G₀W₀@r2SCAN run on MoON (space group Pmn21) finished: inelastic lifetime τ of 2 eV electrons in the G0W0 approximation = 2.0 fs, inelastic mean free path (IMFP) of 2 eV electrons from G₀W₀ = 0.6 nm, inelastic mean free path (IMFP) of 5 eV electrons from G₀W₀ = 0.5 nm, τh at 2 eV (G₀W₀) = 6.3 fs, G0W0 hole inelastic mean free path at 2 eV = 2.1 nm
r2SCAN+rVV10 run on TlSb3S5 (space group P21/c) finished: crystal density = 5.22 g/cc, energy relative to the most stable decomposition products = -2 meV per atom, crystal binding energy relative to isolated atoms = 3.27 eV atom⁻¹
PET-MAD corrected by r2SCAN, by classical dynamics run on Na2LaAg(BO3)2 (space group P21/c), temperature: 800 finished: average coefficient of linear thermal expansion between 300 K and 800 K from MD simulations using a DFT-corrected machine-learning potential = 20.6 ×10⁻⁶ K⁻¹
DFT-r2SCAN run on CaGa3N3 (space group R3m), (11-20) surface plane finished: E_vac − E_VBM = 4.0 eV
DFT-r2SCAN run on ZrNi2BeBC (space group I4mm) finished: incompressibility = 189 GPa
DFT-r2SCAN run on Mg4Al2Te7 (space group P21) finished: elastic shear modulus = 14 GPa, Young's modulus (Y) = 36 GPa
DFT-r2SCAN run on MgAl2 (space group Fd-3m) finished: calculated E_gap = 0.0 eV
DFT-r2SCAN run on AgGeAsSe3 (space group Cc), (001) surface plane (remark: perhaps lowered by a distortion) finished: surface energy = 0.3 J/m2
DFT-HSE06 run on wurtzite-derived Mg2SbN3 finished: calculated direct band gap = 2.70 eV
DFT-r2SCAN run on LuScH2O2 (space group P-4m2) finished: enthalpy of formation = -2.4 eV atom⁻¹
DFT-r2SCAN run on ZnAl2GeN4 (space group I-42m) finished: elastic shear modulus = 117 GPa, Young's modulus (Y) = 294 GPa
Boltzmann equation in PET-OMat, on a structure that the potential relaxed and DFT didn't run on CsNiO2 (space group C2/m), temperature: 300 finished: mean frequency-normalised phonon linewidth at 300 K from MLIP-based Boltzmann transport = 8.32 %